Computed values

GaAl5As5Sb [P3m1], Te substituting for Sb, 1 in 4
functional: rev-vdW-DF2
remark: doubtful: it includes the strain energy of another functional's geometry
substitutional energy: 0.03 eV

hexagonal ordered TaW0.5Mo0.5Se4 [P-6m2], substitutional P impurity at the Se site (P_{Se}) (site 2 of 4), 1 in 32
functional: r²SCAN
remark: doubtful: it includes the strain energy of another functional's geometry
substitutional energy: 1.27 eV

SrMgPdGe2 [I-4m2], (100) surface, 6.4 Å film
functional: HSE12s
remark: doubtful: it includes the strain energy of another functional's geometry
γ_surf: 1.04 J m⁻²

tetragonal ScAg8 [I4/mmm], neutral Sc-on-Ag antisite (Sc_{Ag}) (next to 11 Ag and 1 Sc), 27-atom cell
functional: r²SCAN
electronic density of states near the Fermi level (within about 0.4 eV): 0.491 states/eV per atom

Ru4Pt3 [I4/mmm], neutral Ru vacancy (site 2 of 2), 35-atom cell
functional: GGA-PBEsol
electronic density of states near the Fermi level (within about 0.4 eV): 0.968 states/eV per atom

monoclinic ScTl2SbTe4 [P2/m], substitutional Pb impurity at the Tl site (Pb_{Tl}) (site 1 of 2), 1 in 8
functional: r²SCAN+rVV10
substitutional energy: 0.60 eV

tetragonal HfMn2Pt9 [P4/mmm]
functional: PBEsol+DMFT
maximum long-time d-shell magnetic moment in the paramagnetic phase: 3.999 μB
largest equal-time local magnetic moment of any d shell: 4.096 μB

orthorhombic Ta2Nb2Ir [Fmmm]
functional: MACE-MPA-0 (machine-learned potential)
cell volume per atom: 17.4 Å^3/atom